DFT results

| compound | symmetry | method | result | experiment |
|---|---|---|---|---|
| Ru5Ir7 | Cm | r²SCAN | density 18.42 g/cc; formation energy with respect to competing phases 21 meV per atom; cohesive energy of the solid 6.78 eV/atom; electronic density of states at the Fermi level N(EF) 0.93 per eV per atom | - |
| Ni13Zn3 | I4/mmm | r²SCAN | density 9.14 g/cc; formation energy with respect to competing phases 16 meV per atom; cohesive energy of the solid 4.14 eV/atom; electronic density of states at the Fermi level N(EF) 0.78 per eV per atom | - |
| half-Heusler BiLaPt | F-43m, #216 | r2SCAN+rVV10 | density 10.96 g/cc; formation energy with respect to competing phases -56 meV per atom; cohesive energy of the solid 5.45 eV/atom; electronic density of states at the Fermi level N(EF) 0.00 per eV per atom | - |
| C5ScTa4 | R-3m, #166 | r²SCAN | density 12.14 g/cc; formation energy with respect to competing phases 34 meV per atom; cohesive energy of the solid 8.15 eV/atom; electronic density of states at the Fermi level N(EF) 0.26 per eV per atom | - |
| BiPd6Tm | Fm-3m, #225 | r²SCAN | density 12.49 g/cc; electronic density of states at the Fermi level N(EF) 0.31 per eV per atom | - |
| CsNb6S8 | P-3 | r²SCAN | density 5.55 g/cc; formation energy with respect to competing phases -58 meV per atom; cohesive energy of the solid 5.55 eV/atom; electronic density of states at the Fermi level N(EF) 0.14 per eV per atom | - |
| Bi5HfLa3 | P63/mcm, #193 | r2SCAN+rVV10 | density 10.04 g/cc; formation energy with respect to competing phases -50 meV per atom; cohesive energy of the solid 4.56 eV/atom; electronic density of states at the Fermi level N(EF) 0.34 per eV per atom | - |
| As6Pt4Sr | C2/c, #15 | r²SCAN | density 10.04 g/cc; formation energy with respect to competing phases -36 meV per atom; cohesive energy of the solid 4.55 eV/atom | - |
| 4H-Se2Sn | - | vdW-DF-cx | density 5.98 g/cc; formation energy with respect to competing phases -24 meV per atom | Se2Sn (trigonal, P-3m1): density = 6.01 g/cm³ |
| IrOTi3 | Cmcm, #63 | r²SCAN | density 8.71 g/cc; formation energy with respect to competing phases 0 meV per atom; cohesive energy of the solid 6.39 eV/atom; electronic density of states at the Fermi level N(EF) 0.66 per eV per atom | - |
| Ag3S4Sb | I-42m, #121 | r²SCAN | density 4.91 g/cc; formation energy with respect to competing phases 14 meV per atom; cohesive energy of the solid 3.05 eV/atom | - |
| InSbTe3 | P21/m, #11 | r2SCAN+rVV10 | density 6.39 g/cc; formation energy with respect to competing phases 16 meV per atom; cohesive energy of the solid 2.85 eV/atom; electronic density of states at the Fermi level N(EF) 0.04 per eV per atom | - |